Simulation summary

Formula	Space group	Theory	ΔHf [eV per atom]
W₂InNaO₈	P2/c	DFT-r2SCAN	-2.3
PuAgKTeSe₂	P2₁/m	r2SCAN+rVV10	-1.2
AuZr₂	C2/m	DFT-r2SCAN	-0.5
PdTl₂Rb₂O₆	C2/m	DFT-r2SCAN	-1.0